crystal & space group & case & theory & remark & result \\
\hline
Sr2PbSnO6 & P21/c & - & PBEsol & - & hole conductivity effective mass (directional harmonic mean) 2.209 m₀; Hill-averaged shear modulus G_H 63.68 GPa; VRH Young's modulus 164.7 GPa; isotropic Poisson ratio (VRH) 0.293; v_L (polycrystal) 5.532 km s⁻¹ \\
Ba3ZnN2O & P4/mmm & arsenic dopant on a nitrogen site, 1 out of 8 & PBEsol & - & substitution energy 0.06 eV \\
Hf5IrGa2 & Fmmm & neutral Xe interstitial, 32-atom cell, from the pure elements & r2SCAN+SOC & doubtful: it includes the strain energy of another functional's geometry & defect formation energy 7.92 eV \\
MgRh2Si & Fm-3m & (110) facet, 4.2 Å slab & HSE06 & doubtful & mean density of states in a window of roughly ±0.2 eV centred on E_F 0.358 states/eV per atom \\
Ag7Cu & Cmmm & - & r2SCAN & - & mean density of states in a window of roughly ±0.2 eV centred on E_F 0.235 states/eV per atom \\
Hf5In3 & P4/mmm & (110) surface, 8.7 Å film & BLYP & - & mean density of states in a window of roughly ±0.2 eV centred on E_F 1.134 states/eV per atom \\
Zr2Pt3Se10 & C2/m & - & rVV10 & - & E_f -0.71 eV per atom \\
Hf2Mo2C3 & C2/m & (001) surface, 5.2 Å film & r2SCAN & - & E_vac − E_F 4.15 eV \\
Sb2Te2Se3 & C2/m & - & SCAN+rVV10 & - & hole conductivity effective mass (directional harmonic mean) 0.497 m₀ \\
IrPdSi2 & P21/m & (010) surface, 10.5 Å film & HSE06 & - & E_vac − E_F 4.76 eV \\
ZrAg2In & Fm-3m & - & r2SCAN+SOC & - & mean density of states in a window of roughly ±0.2 eV centred on E_F 0.361 states/eV per atom; average electron speed at the Fermi level 6.690 10⁵ m/s \\
calcium orthosilicate & C2/c & (001) facet, 8.9 Å slab & LDA & - & computed lowest direct bandgap 3.949 eV \\
Bi2SSeTe & Pm & - & r2SCAN+D3(BJ) & - & E_f -0.40 eV per atom \\
Ba2MgF6 & I4/mmm & - & HSE06 & - & computed lowest direct bandgap 9.109 eV \\
KVS2O8 & C2/m & neutral hydrogen interstitial, simulation box of 36 atoms & r2SCAN & - & max. displacement of host atoms 0.392 Å \\
HfMoN2 & P-6m2 & neutral nitrogen vacancy (next to 3 Hf and 3 Mo), simulation box of 32 atoms & r2SCAN & - & average outward breathing displacement of the defect's nearest neighbours -0.118 Å; max. displacement of host atoms 0.200 Å \\